Calculated properties

HfSn2GeO8 in P-4m2 was studied in DD-PBE0, where its calculated widest gap in the density of states around EF equals 3.985 eV and its calculated HOMO-LUMO gap equals 3.985 eV. Ba_Sr in CaInNSr₂ in P4/mmm (on 1 of 12 sublattice sites) was studied in PBEsol, where its substitution energy equals 0.3 eV. Within r2SCAN+D3(BJ)-ATM, the (010) surface of Ca₂O₄Zr in Pbam (thickness t = 14.7 Å) is found to have a specific surface energy of 1.4 J m⁻². Neutral V_K (4-fold site) in As₂BeK₄ in R3̄m (49-atom host supercell) was studied in PBEsol, where its M_tot per cell equals 0.998 μ_B and its largest local magnetic moment (spin contribution) equals 0.030 μ_B. Within MACE-MPA-0 (machine-learned potential), S_N (next to 4 Al) in Al₃Ga₄N₃P₄ in Cm (on 1 of 9 sublattice sites) is found to have a substitution energy of -0.2 eV. Within r²SCAN, neutral Fᵢ in Al₃As₃Ga₅P₅ in P1 (pure-element reservoirs, 32-atom supercell) is found to have an energy of formation of -2.4 eV. Within optB88-vdW, neutral Vac_Nb (site 2 of 2) in N₄Nb₂TaV in P3m1 (32-atom host supercell) is found to have a density of electronic states g(E) within roughly 0.4 eV on either side of the Fermi level of 0.271 states/eV per atom. Within Hartree-Fock, Se_Ti in rutile (titania) (on 1 of 8 sublattice sites) is found to have a calculated widest gap in the density of states around EF of 11.21 eV and a calculated HOMO-LUMO gap of 11.21 eV. Experiment gives undoped TiO2 (rutile, P42/mnm) a band gap of 3.0 eV (bulk). Within GAM, the (101) surface of silver mercury iodide in I4̄2m (thickness t = 11.3 Å) is found to have a CBM depth below vacuum of 4.1 eV. The (100) surface of Ir₂LaZr₂ in I4/mmm (thickness t = 9.0 Å) was studied in BEEF-vdW, where its E_vac − EF equals 3.7 eV. Within HSE06, the (100) surface of AlCaPt in Pnma (thickness t = 3.5 Å) (remark: doubtful) is found to have a density of electronic states g(E) within roughly 0.2 eV on either side of the Fermi level of 0.376 states/eV per atom. HfSi₆TaV in P2 was studied in PBEsol, where its density of electronic states g(E) within roughly 0.4 eV on either side of the Fermi level equals 0.293 states/eV per atom. Within HISS, Li_Nb in A15 triniobium tin (on 1 of 24 sublattice sites) (remark: doubtful: the cell isn't fully relaxed) is found to have a density of electronic states g(E) within roughly 0.4 eV on either side of the Fermi level of 0.688 states/eV per atom. The (100) surface of Ge₃Y in Cmcm (thickness t = 8.0 Å) was studied in PBEsol, where its E_vac − EF equals 4.3 eV. Within r²SCAN, the (001) surface of AlCuTi₂ in P2₁/m (thickness t = 15.0 Å) is found to have an E_vac − EF of 4.1 eV. Within HSE06, a neutral Ca vacancy in Ca3TaNb3N8 in R-3m (30-atom cell, from the pure elements) (remark: doubtful: it includes the strain energy of another functional's geometry) is found to have an energy of formation of 2.4 eV. Within HSE12s, neutral Se_S (site 2 of 4) in a sheet of ordered HfS₁.₆Se₀.₄ (30-atom host supercell) is found to have a calculated widest gap in the density of states around EF of 1.821 eV and a calculated HOMO-LUMO gap of 1.821 eV. Within PBEsol, Pd_Cu in wurtzite-stannite Cu₂HgSe₄Si (on 1 of 8 sublattice sites) is found to have a calculated HOMO-LUMO gap of 0.000 eV. Within PBEsol, the (112̄0) surface of IrKS₂ in P3̄m1 (thickness t = 7.3 Å) is found to have a specific surface energy of 0.9 J m⁻². AsIn₂K₂P in P1̄ was studied in r²SCAN, where its calculated bandgap energy equals 0.8 eV. A (101̄0) slab of Ga₆RhSr₂ (thickness: approx. 10 Å, indexing: ordered cell, substitution: Al for outermost Ga) was studied in r²SCAN, where its calculated bandgap energy equals 0.0 eV. Neutral Hᵢ in Mg₃RuSc₄ in P4/mmm (32-atom host supercell) was studied in r²SCAN, where its density of electronic states g(E) within roughly 0.4 eV on either side of the Fermi level equals 0.716 states/eV per atom. Br substituting for Cl in K2OsO2Cl4 in I4/mmm (1 in 16) was studied in HSE06, where its substitution energy equals 0.3 eV. HgSTeZn in P6₃mc was studied in HSE06, where its calculated widest gap in the density of states around EF equals 0.605 eV and its calculated HOMO-LUMO gap equals 0.605 eV.